DFT results

crystal & symmetry & case & method & avg. transverse strain εT [%] \\
\hline
trigonal Al₄C₄Zr & #164 & uniaxial [11̄00] strain of -1% & PBE & 0.231 \\